First-principles data

layered hexagonal Al₀.₇₅Sc₀.₂₅N alloyed with Ga (16.7% of the cation sublattice), flat layers imposed, lattice-matched in plane to wurtzite (0001), biaxially strained by +3%, one SQS supercell (Al₂₈Sc₁₂Ga₈N₄₈); r2SCAN+rVV10; effective coordination number of N 4.1; mean bond length of N 1.960 Å